Computed values

monoclinic P21/c Hf0.5Zr0.5O2 doped with 6.25% C on the cation sites, zero stress, one Hf15Zr15C2O64 special quasirandom structure (SQS); r2SCAN+rVV10; mean Bader charge on C atoms: 2.39 e; mean Bader charge on Hf atoms: 2.72 e; mean Bader charge on Zr atoms: 2.68 e; mean Bader charge on O atoms: -1.34 e
polar orthorhombic (Pca21) Hf0.5Zr0.5O2 with C on 12.5% of the cation sites, zero stress, one Hf14Zr14C4O64 special quasirandom structure (SQS); r2SCAN+rVV10; mean Bader charge on C atoms: 2.37 e; mean Bader charge on Hf atoms: 2.72 e; mean Bader charge on Zr atoms: 2.67 e; mean Bader charge on O atoms: -1.33 e